First-principles data

| Crystal | Functional | Remark | Result |
|---|---|---|---|
| P63/mmc La(0001) on I4/mcm Mo5Si3(110) | r²SCAN+rVV10 | - | work of interfacial separation 3.07 J/m^2; shortest interatomic distance across the interface 2.83 Å; contact potential difference Φ(La) − Φ(Mo5Si3) -1.17 eV |
| cubic ZnS(100) deposited on orthorhombic Sr3As4(110) | r²SCAN+rVV10 | - | work of interfacial separation 0.79 J/m^2; shortest interatomic distance across the interface 2.37 Å; interface dipole 1.45 eV |
| tetragonal MoO2(100) deposited on hexagonal AcBr3(10-10) | r²SCAN+rVV10 | this method failed a lab check: work of separation | work of interfacial separation 0.60 J/m^2 |
| P-4m2 InGaAs2(001) [zincblende (100)] on I-42d ZnSnAs2(100), fit 3 | r²SCAN+rVV10 | - | work of separation (WoS) 1.91 J/m^2; shortest interatomic distance across the interface 2.43 Å; interface dipole 0.13 eV |
| tetragonal FePt(100) deposited on hexagonal CuAlO2(10-10) | r²SCAN+rVV10 | this method failed a lab check: work of separation | work of interfacial separation 1.14 J/m^2 |
| cubic Nb(100) deposited on tetragonal Ba4As2O(001) | r²SCAN+rVV10 | this method failed a lab check: work of separation | work of interfacial separation 1.38 J/m^2 |
| trigonal La2O3(0001) deposited on orthorhombic YF3(101) | r²SCAN+rVV10 | - | work of interfacial separation 1.19 J/m^2; shortest interatomic distance across the interface 2.15 Å; interface dipole -0.69 eV |
| monoclinic MoO2(010) deposited on orthorhombic YScO3(110) | r²SCAN+rVV10 | this method failed a lab check: work of separation | work of interfacial separation 2.40 J/m^2 |